Computed values

Within rVV10, a neutral Sn-on-Pb antisite (site 1 of 2) in Pb4SnS5 (space group C2/m) (30-atom cell, from the pure elements) is found to have an E_form of 0.23 eV. Within r2SCAN+rVV10, a V_Sn^{×} center in SnTlCl3 (space group R-3) (30-atom cell, from the pure elements) is found to have an E_form of 0.93 eV. A Cr_P^{×} center (site 1 of 3) in Ir3CrLa2P4 (space group P-4m2) (30-atom cell, from the pure elements) was studied in HSE06 hybrid DFT (remark: not the ground state; doubtful: it includes the strain energy of another functional's geometry), where its E_form equals 2.68 eV. Within DFT (PBEsol), an Y_Ag^{×} center in AgPd5Y2 (space group I4/mmm) (32-atom cell, from the pure elements) is found to have an E_form of 1.21 eV.